{"compound": "BeCdSi2P4", "space_group": "I-4", "system": "at 16 GPa", "method": "HSE06@PBE", "computed lowest direct bandgap [eV]": 1.821}
{"compound": "nickel cobalt nitride Ni3CoN", "space_group": "R3m", "method": "GGA-PBEsol", "average DOS within approximately ±0.2 eV of the Fermi level [states/eV per atom]": 1.088, "spin polarisation in the vicinity of the Fermi level [%]": -15.36, "largest local spin magnetic moment μ_spin [Bohr magnetons]": 0.279}
{"compound": "Pb4S3Se", "space_group": "R-3m", "system": "-0.8% uniaxial strain along [0001]", "method": "PET-MAD-S 1.6 (machine-learned potential)", "atomic volume [Å3/atom]": 27.4}
{"compound": "indium gallium aluminum oxide In2GaAlO6", "space_group": "Cm", "method": "MACE-MPA-0 (machine-learned potential)", "atomic volume [Å3/atom]": 12.0}